DFT results

compound	space group	case	functional	result
YScAl2O6	R32, #155	-	r²SCAN	harmonic average of the effective mass of holes over crystal directions 0.957 m₀; highest Γ-point phonon frequency of the simulation cell 782.6 cm^-1
C2GeSi5	Cm, #8	-	PBE	minimum interatomic distance 1.743 angstrom
WMo3N4	Cm, #8	Zr_W center (site 1 of 2), substitution level 1/4	PBEsol	DOS near EF (about ±0.4 eV) 0.419 states/eV per atom
Na2TeO3	P-3, #147	-	MACE-MPA-0 (machine-learned potential)	Voigt–Reuss–Hill shear modulus 16.00 GPa; VRH Young's modulus 40.98 GPa; single-crystal elastic constant C11 73.60 GPa; single-crystal elastic constant C12 24.80 GPa; single-crystal elastic constant C13 7.24 GPa; single-crystal elastic constant C33 59.40 GPa